First-principles data

With r²SCAN+rVV10, we obtain for tetragonal ZrO2:Si (P42/nmc, Si at 6.25% of cations) (film constrained in plane to the (001) net of the polar phase, biaxially strained by -3%, own lowest-energy orientation, alloy modeled by one Zr30Si2O64 SQS) (remark: the tetragonal cell is distorted, and is tetragonal only on average) a mean Bader charge on Si atoms of 3.31 e, a mean Bader charge on Zr atoms of 2.69 e and a mean Bader charge on O atoms of -1.36 e.

With r²SCAN+rVV10, we obtain for Si-doped antipolar orthorhombic Pbca HfO2 with 6.25% of the cation sites occupied by Si (film constrained in plane to the (111) net of the polar phase, biaxially strained by -2%, own lowest-energy orientation, alloy modeled by one Hf30Si2O64 SQS) a mean Bader charge on Si atoms of 3.28 e, a mean Bader charge on Hf atoms of 2.73 e and a mean Bader charge on O atoms of -1.38 e.